DFT results

Formula, Symmetry, Case, Method, Remark, Result
Au2 Ta3 (001), #139, 22.8 Å film, DFT-PBEsol, -, surface formation energy 1.9 J/m^2
As2 Ge1, #55, "isolated sheet, 1 layer", DFT (LDA), -, E_vac − E_VBM 5.3 eV
Se1 Te5 Zr3, #156, "neutral V_Te center (site 5 of 5), 36-atom cell, from the pure elements", rVV10, -, formation energy 2.9 eV
Ga2 In4 P3 Sb3, #5, "neutral Ga_P center (next to 1 Ga and 3 In), 24-atom cell, from the pure elements", r2SCAN+SOC, doubtful: it includes the strain energy of another functional's geometry, formation energy 1.5 eV
Sc3Sb2S, P-3m1, "(11-20) surface, 3.9 Å film", DFT-r2SCAN, -, surface formation energy 0.9 J/m^2
Ga3 Rh1 Y2, -, "(101̄0) thin film, about 14 Å thick (on the ordered crystal's own axes)", HSEsol, -, electron work function 3.2 eV
In2AlTe4, I-42m, "neutral Te vacancy, 28-atom cell, from the pure elements", DFT-HSE06, doubtful: it includes the strain energy of another functional's geometry, formation energy 0.9 eV
As1 Ga1 In5 P5, #8, "Te_P center (site 5 of 5), 1 in 15", DFT-PBEsol, -, calculated largest energy gap near the Fermi level 0.389 eV; calculated HOMO-LUMO energy gap ΔE_HL 0.000 eV
HfZnGa6, P4/mmm, "neutral Ga-on-Hf antisite, 32-atom cell", DFT-PBEsol, -, density of states within about 0.4 eV of the Fermi energy 0.392 states/eV per atom
C7 Ge1 Si7 Sn1, #25, "neutral Fᵢ center, 32-atom cell, from the pure elements", BLYP, doubtful: it includes the strain energy of another functional's geometry, formation energy -0.4 eV
As2 Ba3 Be3 H3 P1, #146, -, DFT-r2SCAN, -, volume 18 Å3/atom
Ca2 In1 Pd4 Sb3, #115, "neutral Pd_Ca center, 30-atom cell", DFT-r2SCAN, -, average nearest-neighbor outward relaxation at the defect site 0.011 Å; maximum host-atom displacement 0.115 Å
Cs1 Cu2 F6 Rb1, #97, -, DFT-r2SCAN, doubtful: two programs disagree under PBEsol, a-axis length 6.253 Å
Ni1 Ti2, #227, "Pb_Ti center (14-fold site), 1 in 16", DFT-PBEsol, -, density of states within about 0.4 eV of the Fermi energy 1.367 states/eV per atom
Al3 Cu1 Ni1 Pt3, #146, "neutral V_Al center, 32-atom cell", DFT-r2SCAN, -, density of states within about 0.4 eV of the Fermi energy 0.386 states/eV per atom
B2 C1 Y1 (100), #55, 13.4 Å film, DFT-HSE06, doubtful: it includes the strain energy of another functional's geometry, surface formation energy 2.6 J/m^2